First-principles data

Crystal, Space group, Theory, Remark, Result
MgTeO4, "I-4, No. 82", TASK, doubtful, hole mass (harmonic mean over directions) 7.565 m_e
BaIn2P2, "R-3m, No. 166", TASK, -, hole mass (harmonic mean over directions) 0.181 m_e
RbInO2, R3m, DFT-PBEsol, doubtful, hole mass (harmonic mean over directions) 1.794 m_e
Li2LuYSe4, "P2/m, No. 10", MGGAC, -, hole mass (harmonic mean over directions) 0.799 m_e
SnCd4Se5, "I-4, No. 82", DFT (LDA), doubtful, hole mass (harmonic mean over directions) 4.868 m_e
In4AlN5, R3m, r²SCAN+rVV10+SOC, doubtful: the gap is so narrow that the bands may be inverted, hole mass (harmonic mean over directions) 0.128 m_e
Be5STe4, "R3m, No. 160", PBEsol+U, -, hole mass (harmonic mean over directions) 0.310 m_e
Ba2AlIn3O8, "P3, No. 143", DFT-PBEsol, -, hole mass (harmonic mean over directions) 0.894 m_e; highest zone-centre vibration of the computed cell 894.0 cm⁻¹
KBaSeBr, "P4/mmm, No. 123", DFT (LDA), doubtful, hole mass (harmonic mean over directions) 0.439 m_e
CdSiS3, "R-3, No. 148", PBEsol+D3(BJ), -, hole mass (harmonic mean over directions) 0.614 m_e
Cu2NiZrO4, "P2/m, No. 10", hybrid DFT (HSE06), doubtful, hole mass (harmonic mean over directions) 1.149 m_e
Pb3CdSn2S6, Amm2, rSCAN, doubtful: the gap is so narrow that the bands may be inverted, hole mass (harmonic mean over directions) 0.218 m_e
BeAl2Te3Se, "P1, No. 1", DFT-PBEsol, doubtful, hole mass (harmonic mean over directions) 0.311 m_e
ZnSnSeO6, "P312, No. 149", DFT (r2SCAN), doubtful, hole mass (harmonic mean over directions) 3.629 m_e
K2I3Cl, "P-1, No. 2", DFT (r2SCAN), doubtful, hole mass (harmonic mean over directions) 1.173 m_e
CsVOBr2Cl2, "C2, No. 5", r²SCAN+D3(BJ)-ATM, doubtful, hole mass (harmonic mean over directions) 2.607 m_e